## clean Si(111)-2×2 with adatoms, reaction H2O(g) → OH* + H* (dissociative adsorption; OH goes to the Si adatom and H to the Si rest atom) at an adatom and the nearest rest atom (bare Si and bare Si), cell area 1.54 nm²
r²SCAN+rVV10 results
length of the new O-Si bond in the product: 1.64 Å
length of the new H-Si bond in the product: 1.49 Å

## amorphous SiO2 with 4.1 OH per nm², reaction C3H9OSi* + H* → C3H10OSi at a full inhibitor layer of hexamethyldisilazane (bound by SiMe3(NHSiMe3) + H* → SiC3H9* + SiC3H11N; 2.8 per nm²), 1.45 nm² cell
r²SCAN+rVV10 results
remark: one patch of a glass that a learned potential made; the slab has a lower form
length of the new O-Si bond in the product: 1.64 Å

## amorphous Si3N4, surface groups: 4.3 NH2/nm² + 4.3 NH/nm², reaction Ru(chd)(CO)3 → RuC9H8O3(NH2)* (in which the surface's Si-N bond parts, with what it took from the surface in brackets; Ru(chd)(CO)3 = tricarbonyl(1,3-cyclohexadiene)ruthenium), surface cell area 1.16 nm²
r²SCAN+rVV10 results
remark: its edge-sharing tetrahedra may be unusually reactive; one patch of a glass that a learned potential made; the slab has a lower form
length of the new O-Si bond in the product: 1.67 Å
length of the new C-N bond in the product: 1.33 Å

## amorphous Si2N2O (1.7 NH2/nm², 3.4 OH/nm², 3.4 NH/nm²), reaction Ru(tmm)(CO)3 → RuC7H6O3* (in which the surface's Si-N bond parts; Ru(tmm)(CO)3 = tricarbonyl(trimethylenemethane)ruthenium), surface cell area 1.18 nm²
r²SCAN+rVV10 results
remark: its edge-sharing tetrahedra may be unusually reactive; one patch of a glass that a learned potential made; the slab has a lower form
length of the new O-Si bond in the product: 1.63 Å
length of the new C-N bond in the product: 1.35 Å